First-principles data

Compound, Space group, Case, Method, Calculated bandgap [eV], measured
Ga2SSeTe, Cm, -, HISS, 1.87, -
(001) CaF6Ti surface, Fm-3m, 16.5 Å film, r2SCAN meta-GGA, 5.22, -
(10-10) Ga4PtRu3 surface, R-3m, 4.9 Å film, HSE06 hybrid DFT, 0.00, -
(001) Cl3RbSr surface, Pnma, 15.2 Å film, DFT-LDA, 4.47, -
FeB-type TiSi, Pnma, -, PBEsol+DMFT, 0.00, "band gap 0 eV (metallic, no gap)"
Cl6InTiTl2, R-3, -, DFT (PBEsol), 0.00, -
AuCu4Sc5, P4/mmm, -, HSE06 hybrid DFT, 0.00, -
Sr2SiO4, P21/m, "(010) surface, 14.2 Å film", HISS, 5.82, -
Co5Pd, P4/mmm, -, PBEsol+DMFT, 0.00, -
(110) AlRhRuSi surface, F-43m, 6.2 Å film, HSE12s, 0.00, -
(001) InTi8 surface, I4/mmm, 5.9 Å film, HSE06 hybrid DFT, 0.00, -
Na2AlScSe4, P2/m, -, vdW-DF2, 0.86, -